First-principles data

Task: estimate the r2SCAN+D3(BJ)-ATM result for Hf₂ZrS₆ (No. 12) (remark: without LO-TO splitting).
Answer: highest zone-center phonon frequency 338 cm-1

Task: estimate the PBE+D3(BJ) result for TaWS₂Se₂ (No. 156) (uniaxial [11-20] strain of -1.5%).
Answer: lattice constant a 3.287 Å, lattice constant c 12.37 Å, density 8.499 g/cm³, mean distance to the nearest neighbour 2.472 Å, shortest distance from S to its first shell of neighbours 2.418 Å and longest distance from S to its first shell of neighbours 2.455 Å

Q: What does PBE+D3(BJ) give for HfZrTiTe6 (P3m1) (-0.75% biaxial strain in the (0001) plane)?
A: The volume is 27.0 Å³/atom.

Q: What does rev-vdW-DF2 give for WVMo₂S₈ (No. 187)?
A: The density of states within about 0.4 eV of the Fermi level is 0.178 states/eV per atom, the spin polarisation near the Fermi level is -14.21 % and the largest spin moment on one atom is 0.646 μB.

Q: What does PBEsol give for tin dioxide (No. 180)?
A: The energy relative to the Fddd structure is 1.07 meV/atom.

Q: What does r2SCAN+SOC give for lead zirconate (No. 221)?
A: The hole mass (harmonic mean over directions) is 0.467 m_e.

Q: What does HSE06 give for an ultrathin sheet of MnBiSbTe₄?
A: The largest spin moment on one atom is 4.430 μB.

Q: What does HSE06@PBE give for SnPbZr₂O₆ (No. 25)?
A: The calculated band gap is 2.39 eV.

Q: What does r2SCAN give for BaSr₂Ti₃O₉ (No. 164) (-0.5% biaxial strain parallel to (0001))?
A: The mean electron effective mass is 0.61 m_e.

Q: What does PBE give for CrTiZrN₃ (No. 156)?
A: The density of states within about 0.2 eV of the Fermi level is 0.400 states/eV per atom, the spin polarisation near the Fermi level is 4.19 % and the largest spin moment on one atom is 2.266 μB.

Q: What does PBE+D3 give for Al₂PSb (No. 115) (under uniaxial strain of +2.4% in the [100] direction, other dimensions fixed)?
A: The energy relative to the unstrained cell is 5.144 meV/atom and the uniaxial stress, positive in tension is 2.768 GPa.

Q: What does PET-OMat-S (machine-learned potential) give for W₃Mn (No. 166) (remark: without LO-TO splitting)?
A: The highest zone-center phonon frequency is 234 cm-1.

Q: What does PBEsol give for SrSc2NbO6 (P4/mmm) (at 3 GPa)?
A: The calculated band gap is 0.00 eV.

Q: What does r2SCAN give for AgNiMo₂O₈ (No. 15)?
A: The net magnetic moment is 0.00 μB/atom.

Q: What does GFN1-xTB (tight binding) give for Ga₅AlNAs₅ (No. 6)?
A: The shear modulus (Hill average) is 30.08 GPa, the Young's modulus (Hill average) is 77.45 GPa, the Poisson's ratio (Hill average) is 0.287, the Vickers hardness (empirical estimate) is 4.542 GPa, the longitudinal speed of sound in a polycrystal is 4.525 km/s and the transverse speed of sound in a polycrystal is 2.471 km/s.

Task: estimate the PBE0@PBE result for Cs₂Au₂I₃Cl₃ (No. 42).
Answer: calculated band gap 2.30 eV

Task: estimate the r2SCAN result for Hf₂Zr₂TiN₅ (No. 71) (-3% biaxial strain parallel to (010)).
Answer: volume 10.9 Å³/atom

Q: What does PET-MAD-S 1.6 (machine-learned potential) give for Hg₂Sb₂Te₅ (No. 164) (ordered, space group P-3m1, 29% unlike pairs)?
A: The volume is 31.4 Å³/atom.

Task: estimate the PBE+D3(BJ) result for HfSnS₄ (No. 12).
Answer: shortest distance from Hf to its first shell of neighbours 2.537 Å and longest distance from Hf to its first shell of neighbours 2.586 Å

Q: What does HSE06@PBE give for Li₂TaNbO₆ (No. 146) (uniaxial [11-20] strain of +0.8%)?
A: The calculated smallest direct gap is 5.471 eV.

Q: What does SevenNet-l3i5 (machine-learned potential) give for KMoS2 (P-1) (+1% uniaxial strain along [100]) (remark: doubtful)?
A: The energy relative to the unstrained cell is 0.473 meV/atom and the uniaxial stress, positive in tension is 0.773 GPa.

Task: estimate the r2SCAN result for AuTlSe₂ (No. 119) (+0.5% biaxial strain parallel to (001)).
Answer: calculated band gap 0.00 eV

Task: estimate the MACE-MPA-0 (machine-learned potential) result for SrPbTi₂O₆ (No. 121) (under 16 GPa pressure).
Answer: volume 11.5 Å³/atom

Task: estimate the GFN1-xTB (tight binding) result for W2S3Se (P-6m2).
Answer: energy relative to the P3m1 order -6.550 meV/atom